We ran r2SCAN+rVV10 on InAsSe3 (space group Cm, No. 8) and found that its formation energy per atom is -0.4 eV per atom. When the ErWB4 (130) surface (space group Pbam, No. 55) is calculated with DFT-r2SCAN, the surface energy per unit area is 3.0 J m-2. When CuMgF4 (space group C2/m, No. 12) is calculated with r2SCAN+U, the average volume per atom is 11 Å³ per atom. When the tantalum phosphide (10-10) surface (space group P-6m2, No. 187) is calculated with DFT-r2SCAN, the surface energy per unit area is 2.7 J m-2. We ran DFT-r2SCAN on NiV2Se6 (space group C2/m, No. 12) and found that its average volume per atom is 21 Å³ per atom. We ran DFT-PBEsol on CaThTa2O8 (space group C2) and found that its theoretical density is 8.27 g/cc. When TiSe3O8 (space group Ia-3, No. 206) is calculated with r2SCAN+rVV10, the total magnetic moment per atom is 0.0 μ_B/atom. We ran r2SCAN+rVV10 on K2ThS3 (space group C2/m) and found that its maximum zone-center phonon frequency without the nonanalytic correction is 302 cm^-1, its frequency ω of the phonon with the highest Raman intensity is 278 cm^-1, its Raman efficiency of the most intense line above 50 cm⁻¹ is 75.6 10⁻⁹ per cm and steradian, its fraction of the total integrated Raman intensity in the strongest peak is 24 % and its Raman efficiency summed over all non-longitudinal modes above 50 cm⁻¹ is 316.1 10⁻⁹ per cm and steradian. We ran DFT-r2SCAN on SiB4CP4 (space group R3m, No. 160) (temperature: 300) and found that its κ_L along c at 300 K (r2SCAN-BTE) is 240.48 W/m·K and its lattice thermal conductivity enhancement on isotopic purification at 300 K (r2SCAN) is 9.6 %. We ran DFT-r2SCAN on CaHfO3 (space group Cmcm) and found that its bulk modulus B is 153 GPa. We ran r2SCAN+rVV10 on Mg2ZnAs2 (space group Fdd2, No. 43) and found that its formation energy per atom is -0.5 eV per atom. We ran DFT-HSE06 on MgCdTe2 (space group P-4m2, No. 115) and found that its calculated E_gap is 2.4 eV. When Ca2HfO4 (space group Pbam, No. 55) is calculated with DFT-r2SCAN, the theoretical density is 5.84 g/cc, the energy relative to competing phases is 3 meV/atom and the E_coh is 6.65 eV per atom. We ran DFT-r2SCAN on DyTaON2 (space group Pna21) and found that its formation energy per atom is -2.2 eV per atom. We ran DFT-r2SCAN on GdAgO3 (space group Pbcm, No. 57) and found that its shear elastic modulus is 54 GPa and its modulus of elasticity in tension is 141 GPa. When Na4ZnO3 (space group Cc, No. 9) is calculated with DD-r2SCANH with spin-orbit coupling, the excess of the smallest direct bandgap over the fundamental bandgap at the DD-r2SCANH level is 0.00 eV.